{"formula": "SnRh₅Ti₂", "sg": "Pbam", "xc": "DFT-r2SCAN", "mean interband ε2 from 800 to 2500 nm": 31}
{"formula": "Ti2TaPtN", "sg": "P4/mmm", "xc": "DFT-r2SCAN", "mean interband ε2 from 800 to 2500 nm": 35}
{"formula": "In₃Zn₂Ba₃", "sg": "Cmcm", "xc": "DFT-r2SCAN", "mean interband ε2 from 800 to 2500 nm": 27}
{"formula": "CaLa2Ir", "sg": "R-3m", "xc": "DFT-r2SCAN", "mean interband ε2 from 800 to 2500 nm": 33}
{"formula": "Ti₄GeC₃ MAX phase", "xc": "DFT-r2SCAN", "mean interband ε2 from 800 to 2500 nm": 28}
{"formula": "In₂ZnMgCa₄", "sg": "R-3m", "xc": "DFT-r2SCAN", "mean interband ε2 from 800 to 2500 nm": 30}
{"formula": "AlMoV", "sg": "Cmcm", "xc": "DFT-r2SCAN", "mean interband ε2 from 800 to 2500 nm": 39}
{"formula": "Zn₆Pr₂Ge₃", "sg": "P-62m", "xc": "DFT-r2SCAN", "mean interband ε2 from 800 to 2500 nm": 21}
{"formula": "InAgBaGe₂", "sg": "I-4m2", "xc": "DFT-r2SCAN", "mean interband ε2 from 800 to 2500 nm": 30}
{"formula": "PdLa₂Ge", "sg": "Amm2", "xc": "DFT-r2SCAN", "mean interband ε2 from 800 to 2500 nm": 35}
{"formula": "Rh₄La₂SrAs₄", "sg": "Pmmm", "xc": "DFT-r2SCAN", "mean interband ε2 from 800 to 2500 nm": 25}
{"formula": "LaNiPdSi2", "sg": "I-4m2", "xc": "DFT-r2SCAN", "mean interband ε2 from 800 to 2500 nm": 25}
{"formula": "Al₄Rh₅Fe", "sg": "P4/mmm", "xc": "DFT-r2SCAN", "mean interband ε2 from 800 to 2500 nm": 24}
{"formula": "Al₃Cu₂Ca", "sg": "P6/mmm", "xc": "DFT-r2SCAN", "mean interband ε2 from 800 to 2500 nm": 24}
{"formula": "TaHfCa₂P₄", "sg": "P2/m", "xc": "DFT-r2SCAN", "mean interband ε2 from 800 to 2500 nm": 11}
{"formula": "Ga₂Pd₈Te", "sg": "Immm", "xc": "DFT-r2SCAN", "mean interband ε2 from 800 to 2500 nm": 43}